Computed values

Task: estimate the DFT (r2SCAN) result for Hf on Al's site next to interstitial H in rhombohedral LaAlO3 [R-3c] (in its lowest form at each charge) (remark: rough, as the host's stress is far from linear; not checked against measurements).
Answer: relaxation volume of the defect with charge 0 20.0 Å^3, formation energy sensitivity to equibiaxial tensile strain in the (001) plane for the defect with charge 0, ∂E_form/∂ε -409 meV/%, strain derivative of the defect formation energy for uniaxial stress along [100] (tensile strain positive), charge state 0, minimum over defect orientations -251 meV/% and rate of change of the formation energy with uniaxial-stress tensile strain along [100], q = 0, highest value over orientations 0 meV/%

Q: What does hybrid DFT (HSE06) give for an Ar interstitial defect (Ar_i) in anatase (TiO2) (in the lowest form on its migration path) (remark: a rival form or path lies close; not checked against measurements)?
A: The relaxation volume of the defect with charge 0 is 10.9 Å^3.

Q: What does DFT (PBEsol) give for interstitial vanadium (V, which isn't a vacancy) in rutile GeO2 [P42/mnm] (in the lowest form on its migration path) (remark: not checked against measurements)?
A: The Ω_rel for q = +2 with E_F at the valence-band maximum is 19.5 Å^3 and the relaxation volume for q = +2, E_F at the CBM is 35.9 Å^3.

Q: What does DFT (r2SCAN) give for the rearranged configuration of Cl initially on the Ir site in IrAl3 [P6_3/mmc] (remark: the lattice has imaginary phonons in one or more functionals; a host atom left its site as it relaxed; may depend on the cell's size)?
A: The Ω_rel (supercell size: 192 sites) is 10.1 Å^3, the minimum interatomic distance between the defect atom and Al is 2.22 Å and the displacement of the Cl defect atom from its original site is 1.28 Å.

Task: estimate the DFT (r2SCAN) result for the vacancy-Pt pair (Vac_Zr–Pt_Zr) in rock-salt ZrN (in the lowest form on its migration path) (remark: not checked against measurements).
Answer: relaxation volume 3.0 Å^3

Q: What does DD-r²SCAN give for Sr on Zr's site next to Ta on Zr's site in monoclinic ZrO2 [P21/c] (in its lowest form at each charge) (remark: not checked against measurements)?
A: The Ω_rel for q = -1 with E_F at the valence-band maximum is 8.7 Å^3, the relaxation volume for q = -1, E_F at the CBM is 8.4 Å^3, the linear strain dependence of the formation energy under in-plane biaxial tension on (001), defect charge -1, Fermi level pinned at the valence band edge is -197 meV/% and the strain sensitivity of the charged-state formation energy at the VBM, q = -1, uniaxial tensile stress along [100], signed per unit tensile strain is -91 meV/%.

Q: What does DD-r²SCAN give for N on O's site next to Sr on Hf's site in HfZrO4 [Pc] (an ordered alloy, in its lowest form at each charge) (remark: not checked against measurements)?
A: The relaxation volume of the defect with charge 0 is 16.3 Å^3.

Q: What does DFT (r2SCAN) give for nitrogen trapped by the silicon vacancy in TaSi2 [P6_222] (N next to 1 Si and 2 Ta) (remark: rough, from a coarse k-mesh)?
A: The relaxation volume is 2.5 Å^3.

Q: What does DD-r²SCAN give for Ge on Al's site next to N on O's site in α-Al2O3 [R-3c] (in its lowest form at each charge) (remark: not checked against measurements)?
A: The relaxation volume of the defect with charge 0 is 3.1 Å^3, the formation energy sensitivity to equibiaxial tensile strain in the (001) plane for the defect with charge 0, ∂E_form/∂ε is -95 meV/%, the strain derivative of the defect formation energy for uniaxial stress along [100] (tensile strain positive), charge state 0, minimum over defect orientations is -42 meV/% and the rate of change of the formation energy with uniaxial-stress tensile strain along [100], q = 0, highest value over orientations is -23 meV/%.

Task: estimate the hybrid DFT (HSE06) result for the vacancy-S pair (Vac_Al–S_N) in AlN (in its lowest form at each charge) (remark: not checked against measurements).
Answer: relaxation volume of the defect with charge 0 10.8 Å^3, formation energy sensitivity to equibiaxial tensile strain in the (001) plane for the defect with charge 0, ∂E_form/∂ε -156 meV/%, strain derivative of the defect formation energy for uniaxial stress along [100] (tensile strain positive), charge state 0, minimum over defect orientations -80 meV/% and rate of change of the formation energy with uniaxial-stress tensile strain along [100], q = 0, highest value over orientations -43 meV/%

Q: What does hybrid DFT (HSE06) give for the vacancy-Ga pair (Vac_C–Ga_Si) in 4H-SiC (in its lowest form at each charge) (remark: not checked against measurements)?
A: The relaxation volume of the defect with charge 0 is 1.9 Å^3, the formation energy sensitivity to equibiaxial tensile strain in the (001) plane for the defect with charge 0, ∂E_form/∂ε is 60 meV/%, the strain derivative of the defect formation energy for uniaxial stress along [100] (tensile strain positive), charge state 0, minimum over defect orientations is 14 meV/% and the rate of change of the formation energy with uniaxial-stress tensile strain along [100], q = 0, highest value over orientations is 43 meV/%.

Task: estimate the DFT (r2SCAN) result for the S-Mg pair (S_O–Mg_Si) in α-quartz SiO2 [P3_221] (in its lowest form at each charge) (remark: not checked against measurements).
Answer: Ω_rel for q = -1 with E_F at the valence-band maximum 25.7 Å^3 and relaxation volume for q = -1, E_F at the CBM 10.8 Å^3

Q: What does DD-r²SCAN give for the vacancy-Ca pair (Vac_O–Ca_Y) in cubic Y2O3 (in its lowest form at each charge) (remark: not checked against measurements)?
A: The Ω_rel for q = -1 with E_F at the valence-band maximum is 4.4 Å^3, the relaxation volume for q = -1, E_F at the CBM is -0.3 Å^3, the lowest (most negative or least positive) strain derivative of the formation energy among defect orientations, (001) biaxial tension, charge state -1, Fermi level at the valence band maximum is -52 meV/%, the max. slope of formation energy vs. (001) biaxial tensile strain across orientational variants of the defect, q = -1, E_F = VBM is -36 meV/%, the rate of change of the formation energy with uniaxial-stress tensile strain along [110], q = -1, Fermi energy at the valence band edge, lowest value over orientations is -34 meV/% and the max. dE_f/dε over orientations (uniaxial stress ∥ [110], tensile ε > 0, q = -1, E_F = E_VBM) is -3 meV/%.

Q: What does DD-r²SCAN give for Al on Sn's site next to Nb on Sn's site in rutile SnO2 [P42/mnm] (in its lowest form at each charge) (remark: not checked against measurements)?
A: The Ω_rel for q = +1 with E_F at the valence-band maximum is -8.1 Å^3 and the relaxation volume for q = +1, E_F at the CBM is 0.5 Å^3.

Q: What does DFT (r2SCAN) give for a He interstitial defect (He_i) in AlNi [Pm-3m] (most stable site, He next to 1 Ni and 1 Al) (remark: rough, from a coarse k-mesh)?
A: The relaxation volume is 10.3 Å^3.

Q: What does DFT (r2SCAN) give for the Sc-C pair (Sc_Hf–C_O) in polar orthorhombic HfO2 [Pca2_1] (in its lowest form at each charge) (remark: not checked against measurements)?
A: The Ω_rel for q = +3 with E_F at the valence-band maximum is 8.2 Å^3, the relaxation volume for q = +3, E_F at the CBM is 13.5 Å^3, the linear strain dependence of the formation energy under in-plane biaxial tension on (001), defect charge +3, Fermi level pinned at the valence band edge is -160 meV/% and the strain sensitivity of the charged-state formation energy at the VBM, q = +3, uniaxial tensile stress along [100], signed per unit tensile strain is -76 meV/%.

Task: estimate the hybrid DFT (HSE06) result for Be on C's site next to Sn on C's site in C [Fd-3m] (in its lowest form at each charge).
Answer: relaxation volume of the defect with charge 0 15.7 Å^3, formation energy sensitivity to equibiaxial tensile strain in the (001) plane for the defect with charge 0, ∂E_form/∂ε -810 meV/%, strain derivative of the defect formation energy for uniaxial stress along [110] (tensile strain positive), charge state 0, minimum over defect orientations -516 meV/% and rate of change of the formation energy with uniaxial-stress tensile strain along [110], q = 0, highest value over orientations -286 meV/%

Task: estimate the DD-r²SCAN result for Al on Ge's site next to N on Ge's site in diamond-cubic Ge [Fd-3m] (in its lowest form at each charge).
Answer: relaxation volume of the defect with charge 0 -25.6 Å^3, formation energy sensitivity to equibiaxial tensile strain in the (001) plane for the defect with charge 0, ∂E_form/∂ε 154 meV/%, strain derivative of the defect formation energy for uniaxial stress along [110] (tensile strain positive), charge state 0, minimum over defect orientations 71 meV/% and rate of change of the formation energy with uniaxial-stress tensile strain along [110], q = 0, highest value over orientations 79 meV/%

Task: estimate the DFT (r2SCAN) result for interstitial S in TiSi2 [Fddd] (another low site, S takes a site of Si and pushes that atom out, S next to 5 Ti and 7 Si, host Si displaced off the lattice sites, 0.06 Å from the nearest ideal Si site) (remark: rough, from a coarse k-mesh).
Answer: relaxation volume 17.1 Å^3

Task: estimate the DFT (r2SCAN) result for the vacancy-Zr pair (Vac_O–Zr_La) in hexagonal La2O3 [P-3m1] (in its lowest form at each charge) (remark: not checked against measurements).
Answer: Ω_rel for q = +2 with E_F at the valence-band maximum -7.6 Å^3 and relaxation volume for q = +2, E_F at the CBM -7.0 Å^3

Task: estimate the DFT (r2SCAN) result for the vacancy-N pair (Vac_Zr–N_i) in ZrSi2 [Cmcm].
Answer: Ω_rel (supercell size: 216 sites) -3.5 Å^3, minimum interatomic distance between the defect atom and Si 1.77 Å, offset of the N atom from the centre of the vacant lattice site 1.64 Å and net atomic charge of the N defect atom from Bader analysis -2.36 e

Q: What does DD-r²SCAN give for Na on Zn's site next to Na on Zn's site in zinc-blende ZnS [F-43m] (in its lowest form at each charge) (remark: the pair may not be bound; not checked against measurements)?
A: The Ω_rel for q = -2 with E_F at the valence-band maximum is 23.8 Å^3, the relaxation volume for q = -2, E_F at the CBM is 4.0 Å^3, the lowest (most negative or least positive) strain derivative of the formation energy among defect orientations, (001) biaxial tension, charge state -2, Fermi level at the valence band maximum is -104 meV/%, the max. slope of formation energy vs. (001) biaxial tensile strain across orientational variants of the defect, q = -2, E_F = VBM is -77 meV/%, the rate of change of the formation energy with uniaxial-stress tensile strain along [110], q = -2, Fermi energy at the valence band edge, lowest value over orientations is -53 meV/% and the max. dE_f/dε over orientations (uniaxial stress ∥ [110], tensile ε > 0, q = -2, E_F = E_VBM) is -28 meV/%.

Task: estimate the DFT (r2SCAN) result for the vacancy-Sc pair (Vac_O–Sc_Mg) in MgO (in its lowest form at each charge) (remark: the pair may not be bound; not checked against measurements).
Answer: Ω_rel for q = +2 with E_F at the valence-band maximum 8.7 Å^3 and relaxation volume for q = +2, E_F at the CBM 28.3 Å^3

Task: estimate the DD-r²SCAN result for the vacancy-Be pair (Vac_B–Be_B) in cubic BN (in its lowest form at each charge) (remark: the pair may not be bound; not checked against measurements).
Answer: Ω_rel for q = -1 with E_F at the valence-band maximum 4.1 Å^3, relaxation volume for q = -1, E_F at the CBM 3.5 Å^3, lowest (most negative or least positive) strain derivative of the formation energy among defect orientations, (001) biaxial tension, charge state -1, Fermi level at the valence band maximum -174 meV/%, max. slope of formation energy vs. (001) biaxial tensile strain across orientational variants of the defect, q = -1, E_F = VBM -142 meV/%, rate of change of the formation energy with uniaxial-stress tensile strain along [110], q = -1, Fermi energy at the valence band edge, lowest value over orientations -90 meV/% and max. dE_f/dε over orientations (uniaxial stress ∥ [110], tensile ε > 0, q = -1, E_F = E_VBM) -55 meV/%

Task: estimate the DFT (r2SCAN) result for Sb on Si's site next to Se on Si's site in diamond cubic Si [Fd-3m] (in its lowest form at each charge).
Answer: Ω_rel for q = +1 with E_F at the valence-band maximum 16.4 Å^3, relaxation volume for q = +1, E_F at the CBM 13.6 Å^3, linear strain dependence of the formation energy under in-plane biaxial tension on (001), defect charge +1, Fermi level pinned at the valence band edge -126 meV/%, rate of change of the formation energy with uniaxial-stress tensile strain along [110], q = +1, Fermi energy at the valence band edge, lowest value over orientations -96 meV/% and max. dE_f/dε over orientations (uniaxial stress ∥ [110], tensile ε > 0, q = +1, E_F = E_VBM) -22 meV/%

Task: estimate the hybrid DFT (HSE06) result for the La-B pair (La_Hf–B_Si) in zircon-type HfSiO4 (in its lowest form at each charge) (remark: not checked against measurements).
Answer: Ω_rel for q = -1 with E_F at the valence-band maximum 10.8 Å^3 and relaxation volume for q = -1, E_F at the CBM 6.9 Å^3

Task: estimate the DFT (r2SCAN) result for the vacancy-Mg pair (Vac_Nb–Mg_Nb) in Nb (in the lowest form on its migration path) (remark: a rival form or path lies close; the same calculation in PBEsol missed its lab check).
Answer: relaxation volume -5.5 Å^3

Task: estimate the DFT (r2SCAN) result for an Os substitutional on Ga (Os_Ga) in GaN (in its lowest form at each charge) (remark: not checked against measurements).
Answer: Ω_rel for q = +1 with E_F at the valence-band maximum 4.2 Å^3, relaxation volume for q = +1, E_F at the CBM 9.9 Å^3, linear strain dependence of the formation energy under in-plane biaxial tension on (001), defect charge +1, Fermi level pinned at the valence band edge -127 meV/% and strain sensitivity of the charged-state formation energy at the VBM, q = +1, uniaxial tensile stress along [100], signed per unit tensile strain -43 meV/%

Q: What does hybrid DFT (HSE06) give for the H-Na pair (H_i–Na_Ca) in CaF2 [Fm-3m] (in its lowest form at each charge) (remark: not checked against measurements)?
A: The Ω_rel for q = +1 with E_F at the valence-band maximum is 7.8 Å^3 and the relaxation volume for q = +1, E_F at the CBM is 20.0 Å^3.

Task: estimate the DFT (r2SCAN) result for I_i migration in Al3Ni2 [P-3m1] (at rest I takes a site of Al and pushes that atom out, at the highest saddle for diffusion along [001], I next to 6 Ni and 7 Al, host Al displaced off the lattice sites) (remark: rough, from a coarse k-mesh).
Answer: relaxation volume 21.9 Å^3

Task: estimate the DD-r²SCAN result for a Co substitutional on In (Co_In) in InP (in its lowest form at each charge).
Answer: Ω_rel for q = -1 with E_F at the valence-band maximum -15.2 Å^3, relaxation volume for q = -1, E_F at the CBM -29.2 Å^3, linear strain dependence of the formation energy under in-plane biaxial tension on (001), defect charge -1, Fermi level pinned at the valence band edge 61 meV/% and strain sensitivity of the charged-state formation energy at the VBM, q = -1, uniaxial tensile stress along [110], signed per unit tensile strain 30 meV/%

Q: What does DFT (r2SCAN) give for the W-C pair (W_In–C_O) in cubic In2O3 (in its lowest form at each charge) (remark: not checked against measurements)?
A: The Ω_rel for q = +1 with E_F at the valence-band maximum is -1.0 Å^3, the relaxation volume for q = +1, E_F at the CBM is 4.4 Å^3, the linear strain dependence of the formation energy under in-plane biaxial tension on (001), defect charge +1, Fermi level pinned at the valence band edge is 10 meV/%, the rate of change of the formation energy with uniaxial-stress tensile strain along [110], q = +1, Fermi energy at the valence band edge, lowest value over orientations is -15 meV/% and the max. dE_f/dε over orientations (uniaxial stress ∥ [110], tensile ε > 0, q = +1, E_F = E_VBM) is 21 meV/%.